{"formula": "isolated slab with 8 metal-atom layers built from bulk ferroelectric Pca21 ZrO2 in the (011) orientation", "case": "polar along c, peroxide formed by adding 3 O to each face of the 38 Å² cell", "xc": "r²SCAN+rVV10", "remark": "not checked against measurements", "mean Bader charge of peroxide O bound to 2 cations (at the polarization's positive face) [e]": -0.69}